Computed values

1. short-circuited Mo(110)/ZrO2(001)/Mo(110) capacitor with a polar Pca2_1 film, 8 cation planes thick, bcc Mo strained to fit the film, abrupt single-domain model, polarization counted from cubic fluorite, polarized from bottom to top, with one O moved from the film's outermost layer into the electrode at the top interface, one per 80 Å², neutral cell, planes counted from the interface that the polarization points away from: r²SCAN+rVV10 (remark: not checked against measurements) electronic density of states D(EF) in cation layer 1 0.087 per eV per cation, electronic density of states D(EF) in cation layer 2 0.0048 per eV per cation, electronic density of states D(EF) in cation layer 3 0.00026 per eV per cation, electronic density of states D(EF) in cation layer 4 2.6e-05 per eV per cation, electronic density of states D(EF) in cation layer 5 5.6e-05 per eV per cation, electronic density of states D(EF) in cation layer 6 0.00069 per eV per cation
2. Mo((CH3)3CN)2Cl2 adsorbed on Mo(110) precovered with 9.1 CO per nm², simulation cell of 1.75 nm² in the surface plane: RPBE//rev-vdW-DF2 (remark: the same calculation in rev-vdW-DF2 missed its lab check on clean surfaces; the surface itself rearranges; the layer rearranges into a higher form than its reference, and a lower one may exist; it may split as it lands; a ligand has nearly left the adsorbed molecule; an adsorbed state may be short-lived) ΔE_ads relative to the clean surface (positive = weaker adsorption) 5.15 eV
3. iridium [Fm-3m], cleavage fracture along a (111) sheet of N_i defects, 3.91 N atoms/nm² (1 per 4 primitive surface cells), charge-neutral supercell, cleaved between atomic layers 2.22 Å apart, N on the relaxed cleavage surface: r2SCAN work function (of the face with N) 5.81 eV
4. AbbA BaaB Ga2SSe homobilayer of GaSe-type layers, sequence Se-Ga-Ga-S / S-Ga-Ga-Se from the bottom up, stacking sequence read from the bottom up, capital letters denote anions: rev-vdW-DF2 (remark: not checked against measurements; sensitive to the choice of valence shells) perpendicular distance between facing atomic planes of neighbouring layers 3.138 Å
5. bare, unpassivated NiSi(010) (space group No. 62, Pnma setting, b shortest), C atom (bonded to H and 2 C, and to Ni of the surface; one of 2 alike) of intact adsorbed aniline, 0.89 nm⁻² coverage: PBEsol ΔSCF on r²SCAN+rVV10 geometries (remark: not checked against measurements; the thin slab distorts; the surface is metastable, as it has a lower form) core-level C 1s binding-energy shift (relative to C bonded to H and 2 C in gaseous aniline, a mean over 2 such atoms, after adding the adsorbate-free surface's work function) -0.68 eV
6. low-cristobalite SiO2(101) (single-silanol coverage: 4.9 nm⁻²), loss peak (mostly the O-H stretch of weakly hydrogen-bonded OH bonded to Si; the higher in wavenumber of 2 such) in the infrared difference spectrum (after less before, reacting groups only, field normal to the surface, 20 cm-1 line width) of the step O-H* + RuCpEt(CO)2 → O-Ru(C5H5)(CO)2* + C2H6, lateral cell size 1.6 nm²: r²SCAN+rVV10 (remark: such values missed their lab check in r2SCAN+rVV10; the product may have lower forms) band position (harmonic approximation) 3773 cm⁻¹
7. layered hexagonal phase of GaN with a lutetium cation fraction of 33.3%, constrained to stay flat, in-plane lattice fixed to that of wurtzite (0001) at -3% biaxial strain, one Ga32Lu16N48 special quasirandom structure: r²SCAN+rVV10 volume per cation site 26.79 Å3, ratio of the c to the a lattice parameter 1.791, mean in-plane stress (tensile positive) -9.1 GPa
8. MgZn3Se4 [P-43m], zirconium replacing zinc, ordered alloy: DD-RSH-CAM highest stable charge state 2 e, lowest stable charge state 0.00 e